hexagonal nickel boride (Ni7B3) in P6_3mc by r2SCAN => volume per atom 8.9 Å³ per atom
KTh2C2Te2 in C2/m, (20-3) surface by r²SCAN+rVV10 => surface energy γ 0.71 J/m2
orthorhombic intermetallic ScNi3 in Pmmn, hydrogen at an interstitial site by r2SCAN => H binding energy (one added atom) 0.51 eV, ΔV_rel(H_i) 1.7 Å^3, change in the cell's net magnetic moment due to a single hydrogen interstitial 0.24 μB
HfPd3 in Pm-3m, (111) surface by RPBE (remark: on (111), nearest to Hf and Pd) => final-state energy E_FS for CH4 dissociation (adjacent fragments, RPBE) 0.49 eV